- Ga2V2O7 in C2/c: r2SCAN+U energy of formation -2.26 eV per atom
- LiSmCu2P2 in P-3m1: DFT-r2SCAN volume 15.3 Å³ per atom